* Cu2ZnGaTe4 in Aem2: r2SCAN meta-GGA ΔHf -0.32 eV per atom
* alpha-Ga2O3 in R-3c, biaxially strained by +1.2% in the (10-10) plane: HSE06 hybrid DFT computed electronic band gap 4.41 eV [experiment: unstrained Ga2O3 (α, corundum, R-3c): band gap 5.1 eV]
* C4H20B4Cl2N2O6 in P-1, at a pressure of 3 GPa: HSE06+D3(BJ) mean atomic volume 8.0 Å3/atom
* TaTi3Si2 in Fmm2: PET-OMat-S (machine-learned potential) GH 99.45 GPa, Young's modulus (Voigt–Reuss–Hill average) 246.4 GPa, νH 0.239, speed of sound (longitudinal, polycrystalline) 6.574 km s⁻¹, S-wave velocity of the polycrystalline material 3.852 km s⁻¹, elastic Debye temperature θD 507.6 K
* RbZnCdBO3Cl2 in R3, at a pressure of 0.5 GPa: r2SCAN meta-GGA computed electronic band gap 3.61 eV
* Sr2TeSeS2 in Pm: rev-vdW-DF2 avg. NN distance at the Sr site (9 neighbors) 3.248 Å
* Co5Al in P-62m: PET-OMat-S (machine-learned potential) elastic stiffness c44 65.57 GPa, νH 0.315, speed of sound (longitudinal, polycrystalline) 5.816 km s⁻¹, S-wave velocity of the polycrystalline material 3.021 km s⁻¹, elastic Debye temperature θD 450.3 K
* Li2HgSnS2Te2 in Fmm2: r2SCAN meta-GGA strong-absorption onset (α = 10 μm⁻¹) 2.211 eV, reflectance at 589 nm 27.43 %, RI at 589 nm 3.156, extinction coefficient at 589 nm 0.348, RI at 193 nm 2.024, extinction coefficient at 193 nm 1.879
* TiCoGe in P-62m, at a pressure of 2.5 GPa: r2SCAN meta-GGA reflectance at 589 nm 56.69 %, RI at 589 nm 3.486, extinction coefficient at 589 nm 3.475, RI at 193 nm 1.865, extinction coefficient at 193 nm 2.047
* Mn4CuC2As in P-6m2: HSE06 hybrid DFT computed electronic band gap 0.00 eV
* Ag2AlGaS2Te2 in C2: HSE06 hybrid DFT lattice parameter along the a axis 8.632 Å, lattice parameter b 11.13 Å, lattice constant c 5.922 Å, density 5.065 g/cm3, mean distance to the closest neighbouring atom 2.456 Å, interaxial angle β in the conventional cell 133.3 degrees
* Mg2Ru3O8 in C2/m: HSE06 hybrid DFT (remark: doubtful) computed electronic band gap 0.60 eV